Calculated properties

[r²SCAN] Co2ZrHf3 (space group Fmm2): computed fundamental gap including spin–orbit effects = 0.00 eV
[r²SCAN+rVV10] VRa2S4 (space group P21/m): m_h* (18° from c*) = 16 m0, b-axis hole mass m_h,b = 20 m0, effective mass of holes at 18° to the a-axis = 27 m0
[r²SCAN] Au4RhBa7 (space group Cm): barium 5p occupation number per atom = 6.0, centroid of the occupied Ba 5p PDOS (E_F = 0) = -14.24 eV, rhodium 4d occupation number per atom = 9.1, centroid of the occupied Rh 4d PDOS (E_F = 0) = -1.65 eV, gold 5d occupation number per atom = 9.9, centroid of the occupied Au 5d PDOS (E_F = 0) = -4.68 eV
[r²SCAN+U+rVV10] VPaI6 (space group P-31m): shortest V–I distance = 2.88 Å, shortest Pa–I distance = 3.03 Å
[r²SCAN] AuCu2Mg3Y3 (space group P-62m): principal EFG component V_zz at the Cu site = 2.54 ×10²¹ V/m², (V_xx − V_yy)/V_zz at the Cu site = 0.00, magnitude of e²qQ/h at the Cu site = 13.5 MHz, frequency of the uppermost Cu NQR line = 6.76 MHz
[r²SCAN] AlCoFeSi (space group Pmmm): shear elastic modulus = 157 GPa, E-modulus = 384 GPa, Poisson's ratio (μ) = 0.22, density = 6.61 g/cm^3, bulk modulus = 229 GPa, universal anisotropy = 0.04
[r²SCAN] IrNiCr2 (space group Pmm2): average volume per atom = 13 Å^3/atom
[r²SCAN] CuMg4 (space group I4/m): worst-axis ρ_0λ = 13.8 ×10⁻¹⁶ Ω m²
[r²SCAN+rVV10] CsGeI2Br (space group Cm): ⟨V_Bader⟩(Cs) = 41.9 Å³, ⟨V_Bader⟩(Ge) = 18.8 Å³, ⟨V_Bader⟩(I) = 48.7 Å³, ⟨V_Bader⟩(Br) = 40.0 Å³
[r²SCAN+U] UK2I5 (space group Pnma): electron DOS mass m_de = 2.7 m0, N_C (300 K) = 1.1e+20 cm⁻³, energy of the next same-spin conduction band above the lowest conduction band = 0.00 eV, exchange splitting between the conduction band minima of the two spin channels = 0.64 eV, effective hole mass = 30 m0, effective hole mass for density of states calculations = 13 m0
[r²SCAN] Cd2MgO3 (space group Cc): ⟨q_Bader⟩(Mg) = 1.73 e, ⟨q_Bader⟩(Cd) = 1.18 e, ⟨q_Bader⟩(O) = -1.37 e
[r²SCAN] GaNbTi2 (space group Cmcm): elastic stiffness C44 = 55.3 GPa, elastic stiffness C55 = 71.8 GPa, elastic stiffness C66 = 56.3 GPa
[r²SCAN+rVV10] BeSeO4·4H2O (space group Cmce): enthalpy of formation = -1.2 eV/atom; vs measured: BeSeO4(H2O)4 (orthorhombic): formation enthalpy -2170 kJ/mol
[r²SCAN] GaRuHf (space group P-62m): lightness (L*) = 72, a* coordinate in CIELAB color space = 0.00, b* coordinate in CIELAB colour space = -7, C*_ab = 7
[r²SCAN] GaVSc2C (space group P4/mmm): bulk modulus = 119 GPa
[r²SCAN+rVV10] C15H18N2O2 (space group P1): average volume per atom = 9 Å^3/atom